Simulation summary

CaPd2In (Fm-3m) by DFT (r2SCAN) -> shear modulus G 25 GPa, modulus of elasticity 68 GPa
Nd3Mg2Sb3O14 (R-3m) by DFT (r2SCAN) -> bulk modulus 167 GPa
Li10Au3Zn4GaAl2As10 (051) (C222) by DFT (r2SCAN) -> ionization potential 4.18 eV
Na4Zn3V3O12Cl (R3c) by DD-r2SCANH with spin-orbit coupling -> theoretical energy gap 6.76 eV
Po2Te3 (01-18) (R-3m) by DFT-PBEsol -> WF 4.53 eV
Al3Ge2Sb3 (R3m) by DFT (r2SCAN) -> ρ 4.39 g/cm3, energy relative to competing phases 55 meV/atom, cohesive energy per atom 3.42 eV/atom
GaSiPN4 (I212121) by DFT (r2SCAN) -> bulk modulus 250 GPa
Mg2Ti3C2O3 (R-3m) by DFT (r2SCAN) -> shear modulus G 142 GPa, modulus of elasticity 346 GPa
CoZn (Pmma) by DFT (r2SCAN) -> ρ 8.60 g/cm3, cohesive energy per atom 3.07 eV/atom, density of states at the Fermi energy 0.672 per eV per atom
NaCa2PbSe3Br (Pmmm) by DFT (r2SCAN) -> atomic volume 27.3 Å^3/atom
ZrGe3 (Cmcm) by anisotropic Eliashberg theory in r2SCAN -> T_c (anisotropic Eliashberg, r2SCAN) 0.6 K
PbPoO3 (Cc) by DFT (r2SCAN) -> formation energy per atom -1.12 eV/atom
TaVP4 (C2/m) by DFT (r2SCAN) -> formation energy per atom -0.68 eV/atom
MgNiO2 (P-3m1), temperature: 300 by Boltzmann equation in PET-OMat, on a structure that the potential relaxed and DFT didn't -> ratio of coherences' conductivity κ_C to total lattice thermal conductivity at room temperature (Boltzmann equation, machine-learned force field) 4.42 %, proportion of heat-carrying phonon scattering due to 4-phonon interactions at room temperature (Peierls-Boltzmann equation, machine-learning force field) 8.3 %, phonon MFP at 50% of cumulative κ_L at room temperature from the Boltzmann transport equation with an MLIP 23.1 nm, BTE-calculated a-axis lattice thermal conductivity κ_L at room temperature using a machine learning potential (MLP) 16.38 W m⁻¹ K⁻¹, lattice contribution to the thermal conductivity along b at room temperature (Boltzmann transport, ML interatomic potential) 16.38 W m⁻¹ K⁻¹, lattice thermal conductivity along the c axis at room temperature (BTE, MLIP) 11.11 W m⁻¹ K⁻¹
half-Heusler HfCoSb (210), spin polarisation off by DFT (r2SCAN) (remark: may be polar) -> specific surface energy 2.15 J/m²
Ge3Te2 (P-3m1) by hybrid DFT (HSE06) -> theoretical energy gap 0.00 eV